## ScRhPtZn intermetallic (F4̄3m, #216), (110) slab, 8.8 Å thick
GGA-PBEsol results
computed band gap: 0.00 eV

## Li₂BrI (Cm, #8)
HISS results
computed band gap: 5.66 eV